Calculated properties

Crystal  Symmetry  Case  Theory  Cell volume per atom [Å3/atom]
TlGaSSe  P63mc  ε_biax = +3.6% in the (0001) plane  rVV10  28.3
Zr3Mo  Immm  -  DFT (PBEsol)  20.2
PbSiO4  P2221  -  hybrid DFT (HSE06)  18.5
Ti3Ru  Cmcm  -  DFT (PBEsol)  15.2
Ag3TiF7  R3m  ε_[11-20] = -2%, uniaxial  r2SCAN+rVV10  12.9
GdPdZn2Al  Imm2  -  BEEF-vdW  19.3
Zr4CuZn  P4/mmm  -  OFR2  19.4
MgAgZn2Se4  I-42m  -  PET-OMAD-S (machine-learned potential)  23.9
Zr2PdSi2  P4/mbm  -  mBEEF  16.7
Pt3Se4TeS  Cm  -  r2SCAN+rVV10+SOC  21.6
PdPt2Sn4  Cm  -  DFT (PBEsol)  20.4
Mo6GaSb  Pm-3  -  DFT (r2SCAN)  15.8
Ca2CuPtN  P4/mmm  -  hybrid DFT (HSE06)  17.9
chalcopyrite MgSiN2  I-42d  +4.5% uniaxial strain along [110]  DFT (r2SCAN)  10.6
PbHOBr  P63mc  -  DFT (LDA)  18.7
Mg2Zn3STe4  R3m  -  hybrid DFT (HSE06)  28.9